formula & space group & case & method & result \\
\hline
MnFe$_2$Co & Pmm2 & (1 1 0) surface plane, film thickness 7.9 Å & r2SCAN meta-GGA & surface energy 2.40 J/m² \\
SrLaAgIn & - & (110)-oriented slab, approx. thickness 8 Å, Ga instead of the outermost In & HISS+SOC & work function 3.00 eV \\